* Cd2Zn4S5Se in Cm, monoclinic, neutral vacant cadmium site (next to 2 S and 2 Se), 36-site supercell, all Δμ = 0 relative to the elemental phases: LDA (remark: doubtful: it includes the strain energy of another functional's geometry) energy of formation 3.37 eV
* MnRh4NiGa2 in P4/mmm, tetragonal: r²SCAN+rVV10 mean density of states in a window of roughly ±0.4 eV centred on E_F 0.460 states/eV per atom, electron spin polarization in an energy window around E_F -28.78 %, maximum spin magnetic moment on a single atom 3.923 μ_B